{"formula": "Sr4Sb2N", "sg": "I4/mmm", "xc": "PBEsol", "B_0 [GPa]": 42}
{"formula": "BaMg2Sb2", "sg": "C2/c", "case": "point defect As_Sb, on 1 of 16 sublattice sites", "xc": "HISS", "calculated largest energy gap near the Fermi level [eV]": 1.883, "calculated electronic gap between occupied and empty levels [eV]": 1.883}
{"formula": "TaW3S7Se", "sg": "Cm", "case": "point defect S_i (q = 0), 24-atom supercell", "xc": "r2SCAN+D3(BJ)", "remark": "doubtful: the cells may differ in a second way, such as a distortion that only some of them made, so their differences needn't come from the stated change", "max. displacement of host atoms [angstrom]": 1.043}
{"formula": "YRhTe", "sg": "F-43m", "xc": "PBEsol", "mean atomic volume [Å3/atom]": 22.4}
{"formula": "YCu2Zn", "sg": "Pnma", "case": "(100) facet, 6.8 Å thick layer", "xc": "PBEsol", "vacuum work function [eV]": 4.27}
{"formula": "MnNi2Zn", "sg": "Fm-3m", "case": "(110) facet, 8.0 Å thick layer", "xc": "HSE06", "remark": "doubtful", "DOS spin polarization near E_F [%]": -8.98}
{"formula": "RuPt", "sg": "P-6m2", "case": "(11-20) facet, 4.1 Å thick layer", "xc": "r²SCAN", "vacuum work function [eV]": 5.14}
{"formula": "Mg5La6Ag", "sg": "Cmmm", "xc": "r²SCAN", "ΔH_f [eV atom⁻¹]": -0.14}
{"formula": "Ge6TeSe3S2", "sg": "P1", "xc": "rev-vdW-DF2", "ΔH_f [eV atom⁻¹]": -0.32}
{"formula": "ordered InSe0.5S0.5", "sg": "P63mc", "case": "sheet, 4-layer slab", "xc": "rVV10", "electron effective mass [mₑ]": 0.15}
{"formula": "RbLiZnSe2", "sg": "I-4m2", "xc": "PBEsol", "B_0 [GPa]": 29}
{"formula": "BaCu4As2", "sg": "R-3m", "case": "point defect Sn_As, on 1 of 8 sublattice sites", "xc": "r2SCAN+SOC", "density of states within about 0.4 eV of the Fermi energy [states/eV per atom]": 0.273}